Simulation summary

DD-RSH-CAM predicts that Y at the Zr position (Y_Zr) in polar orthorhombic zirconia has an Y–O nearest-neighbour bond length for charge +1 of 2.11 Å, an off-center displacement of Y (charge state +1) of 0.25 Å, an Y–O nearest-neighbour bond length for charge -1 of 2.16 Å and an off-center displacement of Y (charge state -1) of 0.05 Å. HSE06 gives Y at the Ga position (Y_Ga) in beta-gallium oxide [C2/m] (on the 4i site with 6 O neighbours at a mean 2.00 Å) (remark: this charge state isn't settled) an Y–O nearest-neighbour bond length for charge +1 of 2.13 Å, an off-center displacement of Y (charge state +1) of 0.18 Å, an Y–O nearest-neighbour bond length for charge 0 of 2.14 Å and an off-center displacement of Y (charge state 0) of 0.14 Å. DD-RSH-CAM gives Y at the Nb position (Y_Nb) in ferroelectric lithium niobate [R3c] an Y–O nearest-neighbour bond length for charge +4 of 2.08 Å, an off-center displacement of Y (charge state +4) of 0.34 Å, an Y–O nearest-neighbour bond length for charge +2 of 2.09 Å, an off-center displacement of Y (charge state +2) of 0.26 Å, an Y–O nearest-neighbour bond length for charge -2 of 2.15 Å and an off-center displacement of Y (charge state -2) of 0.05 Å. DD-RSH-CAM gives Y at the Ce position (Y_Ce) in ceria (CeO2) an Y–O nearest-neighbour bond length for charge -1 of 2.38 Å and an off-center displacement of Y (charge state -1) of 0.00 Å.